| Crystal | System | Functional | Remark | ΔE_mix vs. isostructural 2D MoSe2 and 2D MoS2 [meV per atom] |
|---|---|---|---|---|
| Mo3SeS5 | sheet | r2SCAN+rVV10 | doubtful: it includes the strain energy of another functional's geometry | 0.165 |